First-principles data

crystal, case, theory, remark, result
extra O atom at an interstitial site near the amorphous Al2O3/amorphous In3GaZn2O8 interface, "1.5 Å into the amorphous Al2O3 from interface 2, bonded to 2 O at charge +2, bonded to 2 Al + 1 Ga at charge -2", HSE06, one site in one model, "net magnetic moment (spin only) in charge state 0 0.00 μ_B; shortest bond distance from the O atom, to a neighboring O, charge state 0 1.470 angstrom; IAO atomic charge of O for the defect in charge state 0 -0.48 e"
Si vacancy near the SiO2/Si0.75Ge0.25(001) interface (Si0.75Ge0.25 strained to Si), "0.9 Å into the Si0.75Ge0.25 from interface 1, at a site bonded to 2 O + 2 Si", HSE06, one site in one model; the defect moves or rebonds away from this site, "net magnetic moment (spin only) in charge state 0 0.00 μ_B; shortest O–Si separation across the vacancy, charge state 0 1.63 angstrom"
interstitial H in the near-interface region of the Al2O3/Al0.25Ga0.75N(0001) system, "5.1 Å into the amorphous Al2O3 from interface 1, the Ga face, (0001), of Al0.25Ga0.75N against Al2O3, bonded to 1 O at charge +1, bonded to 2 Al at charge -1", HSE06, one site in one model, "net magnetic moment (spin only) in charge state +1 0.00 μ_B; minimum bond length at the H atom (H–O bond), charge state +1 0.985 angstrom; IAO atomic charge of H for the defect in charge state +1 0.37 e"
Ga dangling bond (backed by two As and one O) with Zn in place of the Ga near the interface of Al2O3 on cation-terminated In0.5Ga0.5As(001), "0.4 Å into the In0.5Ga0.5As from interface 1, the upper cation-terminated (001) face of In0.5Ga0.5As against Al2O3", HSE06, one site in one model, "net magnetic moment (spin only) in charge state 0 0.00 μ_B; minimum bond length at the Zn atom (Zn–O bond), charge state 0 1.908 angstrom; IAO atomic charge of Zn for the defect in charge state 0 1.29 e"
Ge on Si's site near the interface of HfO2/SiO2 on Si(001), "2.5 Å into the amorphous SiO2 from interface 2, the first interface of SiO2 with HfO2, at a site bonded to 4 O", HSE06, one site in one model, "net magnetic moment (spin only) in charge state 0 0.00 μ_B; minimum bond length at the Ge atom (Ge–O bond), charge state 0 1.714 angstrom; IAO atomic charge of Ge for the defect in charge state 0 1.71 e"
single nitrogen vacancy near the interface of fully strained Al0.5Ga0.5N on (0001)-oriented GaN, "3.5 Å into the Al0.5Ga0.5N from interface 1, the Ga face, (0001), of GaN against Al0.5Ga0.5N, at a site bonded to 2 Al + 2 Ga", HSE06, one site in one model, "net magnetic moment (spin only) in charge state -1 0.00 μ_B; shortest Al–Ga separation across the vacancy, charge state -1 2.73 angstrom"
V_O with 2 added H near the m-HfO2(001)/a-SiO2 interface, 5.9 Å into the monoclinic HfO2 from interface 1, HSE06, one site in one model; its depth differs with its charge, net magnetic moment (spin only) in charge state -2 0.00 μ_B
interstitial H near the interface of amorphous HfO2 on amorphous In2O3, "2.3 Å into the amorphous In2O3 from interface 1, bonded to 1 O at charge +1, bonded to 2 In at charge -1", HSE06, one site in one model; its depth differs with its charge, "net magnetic moment (spin only) in charge state -1 0.00 μ_B; minimum bond length at the H atom (H–In bond), charge state -1 1.936 angstrom; IAO atomic charge of H for the defect in charge state -1 -0.21 e"
one Cl atom on free-standing monolayer h-BN with a four-atom hole (one B and its three neighbours), where it lands, rev-vdW-DF2 on r2SCAN+rVV10 geometries, bonds of the sheet break open, total magnetic moment 1 μ_B
V_N–2H complex near the Si3N4/Si(001) interface, 3.7 Å into the amorphous Si3N4 from interface 1, HSE06, one site in one model, "net magnetic moment (spin only) in charge state 0 1 μ_B; peak single-atom spin from Hirshfeld population analysis, on Si, in the 0 charge state 0.29 μ_B"
carbon vacancy close to the interface between a SiO2 overlayer and 4H-SiC(1-100), "5.6 Å into the 4H-SiC from interface 2, at a site bonded to 4 Si", HSE06, one site in one model, "net magnetic moment (spin only) in charge state -1 1 μ_B; shortest Si···Si separation across the vacancy, charge state -1 2.51 angstrom; peak single-atom spin from Hirshfeld population analysis, on Si, in the -1 charge state 0.21 μ_B"
"interfacial N dangling bond backed by two Si and one Ga, with F added, in Si3N4 on the polar faces of Al0.25Ga0.75N", "1.4 Å into the amorphous Si3N4 from interface 1, the metal face, (0001), of Al0.25Ga0.75N against Si3N4", HSE06, one site in one model, "net magnetic moment (spin only) in charge state +1 1 μ_B; minimum bond length at the F atom (F–N bond), charge state +1 1.442 angstrom; IAO atomic charge of F for the defect in charge state +1 -0.21 e; peak single-atom spin from Hirshfeld population analysis, on N, in the +1 charge state 0.59 μ_B"
carbon on the oxygen site with added hydrogen near the interface of a-Al2O3 on a-InGa3Zn2O8, 5.9 Å into the amorphous InGa3Zn2O8 from interface 1, HSE06, one site in one model; the passivant doesn't stay bonded at the defect, "net magnetic moment (spin only) in charge state +4 1 μ_B; peak single-atom spin from Hirshfeld population analysis, on C, in the +4 charge state 0.52 μ_B"
oxygen vacancy (V_O) in the vicinity of the Si2N2O/Si(001) interface, "4.0 Å into the amorphous Si2N2O from interface 1, at a site bonded to 2 Si", HSE06, one site in one model, "net magnetic moment (spin only) in charge state +1 1 μ_B; shortest Si···Si separation across the vacancy, charge state +1 4.16 angstrom; peak single-atom spin from Hirshfeld population analysis, on Si, in the +1 charge state 0.59 μ_B"
H-containing N_Si complex near the SiO2/Si(001) interface (model no. 2), 0.8 Å into the amorphous SiO2 from interface 1, HSE06, one site in one model; its rebonding leaves an atom further out short of a bond; its depth differs with its charge, "net magnetic moment (spin only) in charge state +1 1 μ_B; peak single-atom spin from Hirshfeld population analysis, on Si, in the +1 charge state 0.52 μ_B"
one S atom on a free-standing trigonal-prismatic (1H) WSe2 monolayer with one missing Se in each face at the closest possible spacing, at the transition state for passing through, rev-vdW-DF2 on r2SCAN+rVV10 geometries, bonds of the sheet break open, total magnetic moment 2 μ_B
Ga substituting for Si near the SiO2/Al0.25Ga0.75N interfaces on both polar faces, "2.3 Å into the amorphous SiO2 from interface 1, the metal face, (0001), of Al0.25Ga0.75N against SiO2, at a site bonded to 4 O", HSE06, one site in one model, "net magnetic moment (spin only) in charge state -1 0.00 μ_B; minimum bond length at the Ga atom (Ga–O bond), charge state -1 1.775 angstrom; IAO atomic charge of Ga for the defect in charge state -1 1.21 e"
interstitial O near the interface of amorphous SiO2 on amorphous InGaZnO4, "1.2 Å into the amorphous InGaZnO4 from interface 1, bonded to 1 In + 1 O at charge +2, bonded to 2 Ga + 1 In at charge -2", HSE06, one site in one model, "net magnetic moment (spin only) in charge state +1 1 μ_B; shortest bond distance from the O atom, to a neighboring O, charge state +1 1.292 angstrom; IAO atomic charge of O for the defect in charge state +1 -0.22 e; peak single-atom spin from Hirshfeld population analysis, on O, in the +1 charge state 0.55 μ_B"
interstitial H near the interface of SiO2 on relaxed Si0.25Ge0.75(001), "8.6 Å into the Si0.25Ge0.75 from interface 1, bonded to 1 Ge + 1 Si at charge +1, bonded to 1 Si at charge -1", HSE06, one site in one model, "net magnetic moment (spin only) in charge state +1 0.00 μ_B; minimum bond length at the H atom (H–Si bond), charge state +1 1.568 angstrom; IAO atomic charge of H for the defect in charge state +1 -0.12 e"
O interstitial near the amorphous Al2O3/bixbyite In2O3(001) interface, "2.7 Å into the amorphous Al2O3 from interface 2, bonded to 1 Al + 1 In + 1 O at charge +2, bonded to 3 Al at charge -2", HSE06, one site in one model; the defect moves or rebonds away from this site; its depth differs with its charge, "net magnetic moment (spin only) in charge state -2 0.00 μ_B; minimum bond length at the O atom (O–Al bond), charge state -2 1.759 angstrom; IAO atomic charge of O for the defect in charge state -2 -0.90 e"
an O vacancy near the interface of amorphous HfO2 on amorphous Al2O3, "3.0 Å into the amorphous Al2O3 from interface 1, at a site bonded to 3 Al", HSE06, one site in one model, "net magnetic moment (spin only) in charge state +2 0.00 μ_B; shortest Al···Al separation across the vacancy, charge state +2 3.31 angstrom"
gallium vacancy in the vicinity of the interface between a pseudomorphic Al0.25Ga0.75N layer and GaN(0001), "1.6 Å into the GaN from interface 2, the N face, (000-1), of GaN against Al0.25Ga0.75N, at a site bonded to 4 N", HSE06, one site in one model; a broken-symmetry spin state, "net magnetic moment (spin only) in charge state +1 0.00 μ_B; shortest N···N separation across the vacancy, charge state +1 3.59 angstrom; peak single-atom spin from Hirshfeld population analysis, on N, in the +1 charge state 0.76 μ_B"
interstitial O near the interface of SiO2 on the polar faces of GaN, "0.2 Å into the GaN from interface 1, the Ga face, (0001), of GaN against SiO2, bonded to 4 Ga at charge +2, bonded to 3 Ga at charge -2", HSE06, one site in one model; the defect moves or rebonds away from this site; its depth differs with its charge, "net magnetic moment (spin only) in charge state +1 1 μ_B; minimum bond length at the O atom (O–Ga bond), charge state +1 1.995 angstrom; IAO atomic charge of O for the defect in charge state +1 -0.70 e; peak single-atom spin from Hirshfeld population analysis, on N, in the +1 charge state 0.57 μ_B"
oxygen vacancy with incorporated sulfur near the interface between amorphous Al2O3 and the amorphous InGaZnO4 beneath it, 2.4 Å into the amorphous InGaZnO4 from interface 1, HSE06, one site in one model; the passivant doesn't stay bonded at the defect, "net magnetic moment (spin only) in charge state +5 1 μ_B; minimum bond length at the S atom (S–O bond), charge state +5 1.496 angstrom; IAO atomic charge of S for the defect in charge state +5 1.27 e; peak single-atom spin from Hirshfeld population analysis, on S, in the +5 charge state 0.51 μ_B"